Computed values

MACE-MPA-0 (machine-learned potential) run on Ca2 Co1 Ru1 Sn4 (Amm2) finished: G_Hill = 31.43 GPa, Hill-averaged Young's modulus = 81.34 GPa, Poisson's ratio νH in the Hill approximation = 0.294, polycrystalline longitudinal elastic wave velocity vl = 3.988 km/s, transverse acoustic velocity vT in polycrystalline form = 2.154 km/s, θD from elastic constants = 255.8 K
PET-OMAD-S (machine-learned potential) run on HfV2N (P4/nmm) (remark: without LO-TO splitting) finished: highest phonon wavenumber at q = 0 (without LO–TO splitting) = 537 cm^-1